Simulation summary

## Ga₃CuLa (I4mm), +1% [110] uniaxial strain
r2SCAN results
N(E) within ~0.2 eV of EF: 0.311 states/eV per atom
strain energy per atom: 0.646 meV atom⁻¹
stress along the uniaxial loading direction (positive for tension): 1.146 GPa

## SbGa₃Se₄Te₂ (Cm), -0.8% [100] uniaxial strain
GW (G0W0 from PBEsol) results
theoretical lowest direct band-gap energy E_dir: 1.824 eV

## GeCu₂O₄ (C2/c), (110) in-plane biaxial strain of -0.5%
HSE06 results
cell volume per atom: 10.9 A^3/atom

## MgPb₂S₃ (I4/mmm), at the lattice parameters of Pb₂CdS₃
r2SCAN results
theoretical lowest direct band-gap energy E_dir: 1.619 eV

## Sn₃Pb₃Cd₂S₈ (Pmm2), +1.5% [100] uniaxial strain
SevenNet-l3i5 (machine-learned potential) results
cell volume per atom: 24.9 A^3/atom

## Bi₂Sn₂Mg (R3̄m)
HSE06 results
remark: without LO-TO splitting
maximum zone-center phonon frequency (no LO-TO splitting): 157 cm-1

## PbS₂ (Fm3̄m)
r2SCAN results
calculated density: 5.920 g/cm³
nearest-neighbor distance averaged over all atoms: 2.913 Å
a-axis lattice constant: 6.727 Å
mean distance d_avg of the 4 nearest atoms from the S site: 2.913 Å

## PtAl₂Fe₉ (P3̄m1)
PBEsol+DMFT results
maximum long-time d-shell magnetic moment in the paramagnetic phase: 1.539 Bohr magnetons
maximum instantaneous local moment of a d shell: 2.230 Bohr magnetons
quasiparticle mass enhancement: 3.643

## GdKSeS (P2/m)
r2SCAN0 results
magnetic moment per atom: 1.75 Bohr magnetons per atom

## Ga₂Ir₂Ca (P4/mbm)
vdW-DF2 results
remark: doubtful: it includes the strain energy of another functional's geometry
E_form: -0.39 eV atom⁻¹

## NbTaSc₂N₄O₂ (Pm)
r2SCAN results
cell volume per atom: 12.1 A^3/atom

## Cu₂Hf₂GeSiSb₂ (P4̄m2)
PET-OMat-S (machine-learned potential) results
lowest Γ-point phonon frequency excluding acoustic modes (imaginary reported as negative): 58.13 cm-1

## W₃NbS₇Se (P3m1), (0001) in-plane biaxial strain of -1.5%
r2SCAN+D3(BJ) results
cell volume per atom: 18.1 A^3/atom

## Bi₃Sn₂Au₆Sb (Amm2), -1.6% [001] uniaxial strain
r2SCAN results
a-axis lattice constant: 5.807 Å
unit-cell edge length b: 5.802 Å
c-axis lattice parameter: 17.21 Å
calculated density: 12.41 g/cm³
nearest-neighbor distance averaged over all atoms: 2.823 Å
shortest Bi–X distance (X in the first shell): 2.853 Å

## SrCaPd2Al4Si2 (C2), +1.2% biaxial strain in the (100) plane
r2SCAN results
a-axis lattice constant: 5.845 Å
unit-cell edge length b: 11.13 Å
c-axis lattice parameter: 5.947 Å
calculated density: 4.338 g/cm³
nearest-neighbor distance averaged over all atoms: 2.654 Å
shortest Ca–X distance (X in the first shell): 3.156 Å

## SnNbSi₆C₄Ge₄ (Amm2)
optB86b-vdW results
remark: doubtful: it includes the strain energy of another functional's geometry
E_form: 0.30 eV atom⁻¹

## InGa4PAs4 (R3m)
PBEsol results
cell volume per atom: 23.2 A^3/atom

## InScY₂Na₄S₈ (C2/m), at the lattice parameters of Na₄Y₂ScInSe₈
B1WC results
theoretical band gap: 1.99 eV

## VO₂ (Fm3̄m)
vdW-DF2 results
magnetic moment per atom: 0.33 Bohr magnetons per atom

## CO₂ (Pnma), input geometry: Pna21, No. 33
r2SCAN0 results
theoretical band gap: 9.49 eV

## PdLaAs (P6̄m2)
PET-MAD-S 1.6 (machine-learned potential) results
E_form: -1.36 eV atom⁻¹

## RuCrNb₂ (Fm3̄m)
PBEsol results
cell volume per atom: 14.9 A^3/atom

## CsTaN2O8 (C2/m)
r2SCAN results
E_form: -1.01 eV atom⁻¹

## monoclinic BaBiO3 (C2/m), +3% biaxial strain in the (001) plane
PBEsol results
N(E) within ~0.2 eV of EF: 0.068 states/eV per atom
strain energy per atom: 14.54 meV atom⁻¹
average of the two in-plane principal stresses (tension taken as positive): 4.849 GPa